First-principles data

GaZn₂Rh in P6₃/mmc / LDA / computed band gap: 0.0 eV